Within HSE06 + transition-state theory with a kT/h prefactor, a Si₂Ge≡Ge• centre near the SiO2/relaxed Si0.5Ge0.5(001) interface (0.5 Å into the Si0.5Ge0.5 from interface 2, total charge 0, reaction: Ge-H + HCl → Ge-Cl + H2) (remark: one path at one site in one model; the start differs between HSE06 and r2SCAN; not checked against measurements) is found to have a log10 k_f (k_f in s⁻¹, ZPE-corrected) at 125 °C of -4.3 and a log10 k_f (k_f in s⁻¹, ZPE-corrected) at 400 °C of 2.9.
a Si dangling bond (backed by two Si and one O) near the interface of SiO2 on Si(001) (model 3) (0.7 Å into the Si from interface 2, total charge 0, reaction: Si-H + HF → Si-F + H2) was studied in RPBE + transition-state theory with a kT/h prefactor (remark: one path at one site in one model; an end point may not be fully relaxed; not checked against measurements), where its log10 k_f (k_f in s⁻¹, ZPE-corrected) at 125 °C equals -0.7 and its log10 k_f (k_f in s⁻¹, ZPE-corrected) at 400 °C equals 5.1.